Simulation summary

| Compound | Symmetry | Case | Theory | Remark | Total spin magnetic moment of the cell [μB] | Highest spin moment of any atom [μB] |
|---|---|---|---|---|---|---|
| Hf2SnS5Se | P3m1 | Br substituting for Se, 1 in 4 | r2SCAN+D3(BJ) | doubtful | 0.239 | 0.040 |